PET-MAD-S 1.6 (machine-learned potential) predicts that In4LaY in F-43m has a longitudinal acoustic velocity (polycrystalline average) of 3.805 km/s, a shear sound speed (polycrystalline) of 2.109 km/s and a Debye temperature from elastic constants of 234.8 K.
r2SCAN gives AgAl6In2Zn in Amm2 a longitudinal acoustic velocity (polycrystalline average) of 4.634 km/s, a shear sound speed (polycrystalline) of 2.423 km/s and a Debye temperature from elastic constants of 300.2 K.
PBEsol gives Ag3InGa2S6 in C2/m (remark: doubtful: it relaxed to a cell whose proportions differ from the given one's by over 8%) a longitudinal acoustic velocity (polycrystalline average) of 4.180 km/s, a shear sound speed (polycrystalline) of 1.691 km/s and a Debye temperature from elastic constants of 206.3 K.
PBEsol predicts that YRhSe in F-43m has a longitudinal acoustic velocity (polycrystalline average) of 4.682 km/s, a shear sound speed (polycrystalline) of 2.278 km/s and a Debye temperature from elastic constants of 279.9 K.